{"formula": "Cr₅B₃", "sg": "I4/mcm", "case": "under an applied pressure of 6 GPa", "xc": "r2SCAN meta-GGA", "ΔV/V [%]": -1.844}
{"formula": "Ge3Sc2Se3Te3", "sg": "R3m", "case": "at 2 GPa", "xc": "r²SCAN+rVV10", "ΔV/V [%]": -5.505}
{"formula": "C₁₀H₆Cl₂N₂S₂", "sg": "P1̄", "case": "under an applied pressure of 1 GPa", "xc": "r²SCAN+D3(BJ)", "remark": "doubtful: two programs disagree under rVV10", "ΔV/V [%]": -6.265}
{"formula": "NbRu₅Al₄", "sg": "P4/mmm", "case": "under an applied pressure of 3 GPa", "xc": "r2SCAN meta-GGA", "ΔV/V [%]": -1.283}
{"formula": "Sc₃GeN₂", "sg": "P6₃/mmc", "case": "under an applied pressure of 3 GPa", "xc": "r2SCAN meta-GGA", "ΔV/V [%]": -1.921}
{"formula": "barium tin oxide (BaSnO₃)", "sg": "R3̄", "case": "under an applied pressure of 10 GPa", "xc": "HSE06 hybrid DFT", "ΔV/V [%]": -8.186}
{"formula": "Y₂CoNi₄Si₃", "sg": "P4̄m2", "case": "under an applied pressure of 6 GPa", "xc": "DFT (PBEsol)", "ΔV/V [%]": -3.611}
{"formula": "SrTiH₄", "sg": "R3̄m", "case": "under an applied pressure of 4 GPa", "xc": "r2SCAN meta-GGA", "ΔV/V [%]": -5.052}
{"formula": "SiGeC2", "sg": "P3m1", "case": "at 8 GPa", "xc": "HSE06 hybrid DFT", "ΔV/V [%]": -3.400}
{"formula": "Ca6W2N6O", "sg": "R-3", "case": "at 6 GPa", "xc": "r2SCAN meta-GGA", "ΔV/V [%]": -6.450}
{"formula": "barium magnesium tantalate (Ba₃MgTa₂O₉)", "sg": "P3̄m1", "case": "under an applied pressure of 9 GPa", "xc": "HSE06 hybrid DFT", "ΔV/V [%]": -5.327}
{"formula": "Ti2TaV3C4", "sg": "P-3m1", "case": "at 8 GPa", "xc": "r2SCAN meta-GGA", "ΔV/V [%]": -3.781}
{"formula": "HfZrTi₂Pd₄Cu₄Ga₄", "sg": "I4̄2m", "case": "under an applied pressure of 2.5 GPa", "xc": "r2SCAN meta-GGA", "ΔV/V [%]": -1.520}
{"formula": "Sc₂FeAlC", "sg": "P4/mmm", "case": "under an applied pressure of 3 GPa", "xc": "r2SCAN meta-GGA", "ΔV/V [%]": -2.168}
{"formula": "Rh₈Cu", "sg": "I4/mmm", "case": "under an applied pressure of 16 GPa", "xc": "r2SCAN meta-GGA", "ΔV/V [%]": -5.190}
{"formula": "Na₃InCl₆", "sg": "R3", "case": "under an applied pressure of 3 GPa", "xc": "HSE06 hybrid DFT", "ΔV/V [%]": -9.723}